{"compound": "an O vacancy with added S near the interface of SiO2 on Si(001) (model 2)", "system": "0.8 Å into the Si from interface 1", "method": "HSE06 hybrid DFT", "remark": "one site in one model; shallow levels aren't counted", "stable charge q for EV ≤ EF ≤ EC of Si [e]": 0.00}
{"compound": "interstitial H near the interface of HfSiO4 on Si(001)", "system": "0.2 Å into the amorphous HfSiO4 from interface 1, the upper (001) face of Si against HfSiO4, bonded to 1 Hf + 1 Si at charge +1, bonded to 1 Si at charge -1", "method": "HISS", "remark": "one site in one model; shallow levels aren't counted; includes a wider rearrangement of the stack", "stable charge q for EV ≤ EF ≤ EC of Si [e]": 1}